First-principles data

ωB97M-V//ωB97X-D3(BJ) predicts that the gas-phase dissociative ionization e⁻ + AlCl3(OH2) → AlCl2(OH2) + Cl⁺ + 2 e⁻ (remark: not checked against measurements) has a 0 K thermochemical limit for the reaction of 18.32 eV.

PBE0-D3(BJ)//ωB97X-D3(BJ) gives the gas-phase dissociative ionization e⁻ + BCl2(StBu) → BCl(StBu) + Cl⁺ + 2 e⁻ (remark: not checked against measurements) a 0 K thermochemical limit for the reaction of 17.83 eV.

B2GP-PLYP-D3(BJ)//ωB97X-D3(BJ) predicts that the gas-phase dissociative ionization e⁻ + PCl2(OEt) → PCl2 + OEt⁺ (rearranged) + 2 e⁻ (remark: not checked against measurements) has a 0 K thermochemical limit for the reaction of 10.02 eV.

PBE0-D3(BJ)//ωB97X-D3(BJ) predicts that the gas-phase dissociative electron attachment e⁻ + GeCl3(acac) → GeCl2(acac) + Cl⁻ (acac: acetylacetonato) (remark: not checked against measurements) has a 0 K thermochemical limit for the reaction of -0.15 eV.